First-principles data

At the SevenNet-l3i5 (machine-learned potential) level, Pd5CaSi (P4/mmm) shows a volume of 16.9 Å³ per atom. At the DFT (r2SCAN) level, ZnIn4P4Se (R3m) shows a volume of 25.3 Å³ per atom.